DFT results

crystal & space group & case & functional & average volume per atom [Å³ per atom] \\
\hline
cubic Pd7Fe & Fm-3m & - & r2SCAN & 14.7 \\
hexagonal In3V2NiSe6 & P-62m & - & r2SCAN & 22.6 \\
rhombohedral SrMgSe2 & R-3m & (0001) plane strained biaxially by +0.5% & LDA & 24.1 \\
tetragonal Sr2CaGeO & P4/mmm & - & PBEsol & 23.5 \\